Computed values

Rb2ReI6 [Fm-3m] by SevenNet-l3i5+D3(BJ) (machine-learned potential) (remark: not the ground state) → bulk modulus 14 GPa
CsAsS3 [Immm] by PET-MAD-S 1.6 (machine-learned potential) → volume 32.2 Å³/atom
CdFe2O4 [I41/amd], neutral O self-interstitial, 28-atom cell, from the pure elements by r2SCAN meta-GGA → formation energy 1.49 eV
Hf2MnRh [Fm-3m] by HSE06 hybrid DFT → density of states within about 0.2 eV of the Fermi level 0.213 states/eV per atom, mean Fermi velocity 3.295 10⁵ m/s